DFT results

* Ca and Zr co-doped wurtzite GaN (12.5% and 12.5% of cation sites, respectively), no applied stress, one SQS realization with cell contents Ga36Ca6Zr6N48, uniformly poled (one domain): HSE06 (remark: not checked against measurements) elastic tensor component C11 272 GPa, elastic tensor component C12 128 GPa, elastic tensor component C13 108 GPa, elastic tensor component C33 245 GPa, elastic tensor component C44 76 GPa
* polar orthorhombic (Pca21) HfO2 with Ba on 6.25% of the cation sites and Mo on 6.25% of the cation sites, no applied stress, random alloy modelled by one Hf28Ba2Mo2O64 SQS, single-domain, axis convention: 1 the longest axis, 3 parallel to P on the fluorite-referenced branch: LDA (remark: not checked against measurements) elastic tensor component C11 333 GPa, elastic tensor component C22 365 GPa, elastic tensor component C33 347 GPa, elastic tensor component C23 140 GPa, elastic tensor component C13 113 GPa, elastic tensor component C12 144 GPa
* polar orthorhombic (Pca21) ZrO2 with Mg on 3.12% of the cation sites and compensating vacancies on 1.56% of the O sites, (111) film at -2% biaxial strain, one quasi-random Zr31MgO63 cell, single domain, axis 1 the long one and 3 along the polarization as counted from fluorite: PBEsol (remark: not checked against measurements) elastic tensor component C11 390 GPa, elastic tensor component C22 377 GPa, elastic tensor component C33 362 GPa, elastic tensor component C23 131 GPa, elastic tensor component C13 130 GPa, elastic tensor component C12 165 GPa
* wurtzite ZnO with Li on 4.17% of the cation sites and In on 4.17% of the cation sites, stress-free, one quasi-random Zn44Li2In2O48 cell, single domain: r2SCAN+rVV10 (remark: not checked against measurements) elastic tensor component C11 199 GPa, elastic tensor component C12 125 GPa, elastic tensor component C13 111 GPa, elastic tensor component C33 203 GPa, elastic tensor component C44 35 GPa